DFT results

Cd<sub>2</sub>Zn<sub>3</sub>SSe<sub>4</sub> (space group R3m, rhombohedral) (under biaxial strain of -3% in the (11-20) plane) was studied in HSE, where its computed band gap equals 1.8 eV. Within GW (G0W0@r²SCAN), Cd3Hg2S4Te (space group Imm2) (-3% biaxial strain in the (100) plane) is found to have a computed band gap of 0.7 eV. Within optB88-vdW+SOC, Hf5ZrO3 (space group P31m) is found to have a computed band gap of 0.0 eV. Within PBEsol+D3(BJ), Li<sub>2</sub>O (space group P4<sub>2</sub>/mnm, tetragonal) (under uniaxial strain of +0.75% in the [100] direction) is found to have a computed band gap of 3.6 eV. Experiment gives unstrained Li2O (Fm-3m) a band gap of 8.0 eV (single crystal). NbWSiC<sub>3</sub> (space group P3m1, trigonal) (under biaxial strain of -1.6% in the (10-10) plane) was studied in HSE, where its computed band gap equals 0.0 eV. Ta<sub>2</sub>NbPd<sub>6</sub>Al<sub>3</sub> (space group Cmmm, orthorhombic) was studied in r²SCAN, where its computed band gap equals 0.0 eV. Within HSE, In2GaTe3 (space group P-3m1) is found to have a computed band gap of 0.0 eV. Within r²SCAN, ordered CaSe<sub>0.5</sub>Te<sub>0.5</sub> (space group R-3m, rhombohedral) is found to have a computed band gap of 2.0 eV.